Simulation summary

We ran SevenNet-0 (machine-learned potential) on a H dopant on an O site in rhombohedral perovskite lanthanum gallate (1 of 18 replaced) and found that its substitutional energy is 4.4 eV. We ran r2SCAN on a Pb dopant on a Ti site (site 1 of 2) in C₄MoNbTi₆ (space group R3m, No. 160) (1 of 12 replaced) and found that its substitutional energy is 3.5 eV. We ran HSE06 on a Sc dopant on a Ta site in Co₄RhTa (space group F-43m, No. 216) (1 of 4 replaced) (remark: doubtful: the cells may be in different spin or electronic states, so their differences needn't come from the stated change) and found that its substitutional energy is -1.0 eV. We ran TPSS on Ta substituting for Sc in Sc2IrAl (space group Fm-3m) (1 in 16) (remark: doubtful: it includes the strain energy of another functional's geometry) and found that its substitutional energy is 1.2 eV. We ran SevenNet-l3i5 (machine-learned potential) on a Ge dopant on an Al site (site 3 of 3) in Al₃Au₈ (space group R-3c, No. 167) (1 of 12 replaced) and found that its substitutional energy is 1.1 eV. We ran HSE06 on an As dopant on a Te site (site 1 of 3) in AlBa₂Te₄ (space group P2₁/m, No. 11) (1 of 16 replaced) (remark: doubtful) and found that its substitutional energy is 1.9 eV. When a Hg dopant on a Zn site in Cd₂MgO₅Zn₂ (space group I-4m2, No. 119) (1 of 10 replaced) is calculated with MACE-MPA-0 (machine-learned potential), the substitutional energy is 2.5 eV. When an In dopant on an Au site (5-fold site) in AgAu₃La₂Si₄ (space group P-4m2, No. 115) (1 of 12 replaced) is calculated with r2SCAN, the substitutional energy is 1.4 eV. When a Cd dopant on a Ru site in AlNbRu₂ (space group Fm-3m, No. 225) (1 of 16 replaced) is calculated with PET-OMat-S (machine-learned potential), the substitutional energy is 2.9 eV. We ran r2SCAN+rVV10 on an Ag dopant on a Cu site in CuF₂O₃W (space group P2₁/m, No. 11) (1 of 4 replaced) and found that its substitutional energy is 1.5 eV. When Sc substituting for Zr in Cs2ZrO3 (space group Cmcm) (1 in 6) is calculated with PET-OMat-S+D3(BJ) (machine-learned potential), the substitutional energy is 2.1 eV. We ran vdW-DF2 on W substituting for Cr in La2CrAl3 (space group P63/mmc) (1 in 6) (remark: doubtful: it includes the strain energy of another functional's geometry) and found that its substitutional energy is 0.0 eV.